{"formula": "Ga(OH)2F", "sg": "P-1", "case": "(100) surface", "xc": "band alignment (HSE06, as a correction to r2SCAN+rVV10)", "remark": "about 0.6 eV less on a face of like energy", "HSE06 valence band offset (hole barrier) from InP at the most stable surface [eV]": 4.47}
{"formula": "NaLu2AgO4", "sg": "P-3m1", "case": "(0001) surface, against: InP", "xc": "band alignment (HSE06, as a correction to r2SCAN+rVV10)", "remark": "about 2.9 eV more on a face of like energy", "HSE06 valence band offset (hole barrier) from InP at the most stable surface [eV]": -2.91, "lowest carrier injection barrier from InP calculated with the HSE06 hybrid functional [eV]": -2.91}